First-principles data

Q: What does rev-vdW-DF2 give for BiSb₃Se₈ in No. 1?
A: The energy of mixing from SbSe2 and BiSe2 in the C2/m structure is 0.674 meV/atom.